First-principles data

Task: estimate the GGA-PBE result for C1 Mo1 N1 Ti2 W1 (Pmm2) (SL with (m, n) = (2, 2)).
Answer: formation energy from the elements -0.6 eV/atom

Task: estimate the SCAN result for Mg3 O2 S1 (P-3m1) (remark: doubtful: it includes the strain energy of another functional's geometry).
Answer: formation energy from the elements -2.4 eV/atom